DFT results

## YIn2AlS6 [C2/c]
r²SCAN+rVV10 results
root-mean-square displacement of Y along one axis at 298 K: 0.123 Å
root-mean-square displacement of In along one axis at 298 K: 0.117 Å
root-mean-square displacement of Al along one axis at 298 K: 0.105 Å
root-mean-square displacement of S along one axis at 298 K: 0.113 Å